compound & system & functional & remark & Fermi level, counted upwards from the conduction band minimum, at which the ion takes two electrons and parts into a neutral O vacancy and a distant ion (charge +1) [eV] \\
\hline
substitutional fluorine impurity (F_O) in amorphous In$_{2}$O$_{3}$ & site: O, original bonds: O–In 2.07 Å, O–In 2.08 Å, O–In 2.14 Å & HSE06 (relaxed in HSE06) & a learned potential made the glass; not checked against measurements; one site in one model & 0.89 \\
chlorine incorporated in place of oxygen in an amorphous Ga-Zn-O network (Ga-to-Zn ratio of 1 to 5) & on a fourfold-coordinated O site with Zn neighbors at 1.82, 2.05, 2.12 and 2.18 Å in the defect-free host & HSE06 (relaxed in HSE06) & a learned potential made the glass; not checked against measurements; one site in one model; includes a lasting rearrangement of the glass & 0.43 \\
fluorine incorporated in place of oxygen in an amorphous In-Zn-O network (In-to-Zn ratio of 1 to 5) & at the oxygen site bound to zinc at 1.98 and 2.01 Å and to indium at 2.16 and 2.23 Å prior to defect formation & DFT (r2SCAN) & a learned potential made the glass; not checked against measurements; one site in one model & 0.94 \\
substitutional F at the O site in a-InGaZnO with In:Ga:Zn = 1:3:6 & O site originally coordinated by two Ga at 1.82 and 1.83 Å and one Zn at 1.98 Å & HISS & a learned potential made the glass; not checked against measurements; one site in one model & -0.32 \\